Simulation summary

Task: estimate the r2SCAN result for interstitial O in non-crystalline InGaZnO₄ (at a site where it rests at charge 0 as a peroxide ion, with O bonded to Zn at 1.94 Å, In at 2.19 Å, and O bonded to In at 2.16 Å, In at 2.20 Å, In at 2.30 Å) (remark: a learned potential made the glass; not checked against measurements, and a related check on crystals missed; one site in one model).
Answer: transition level above valence band (0/-2) 0.84 eV

Q: What does rev-vdW-DF2 give for C₆H₆ adlayer on the Si-terminated WSi₂(112) surface (tetragonal phase) (1.24 nm² cell) (remark: not checked against measurements)?
A: The mean adsorption energy per adsorbate (negative if bound) (0.8 per nm²) is -0.99 eV and the mean adsorption energy per adsorbate (negative if bound) (1.6 per nm²) is -0.90 eV.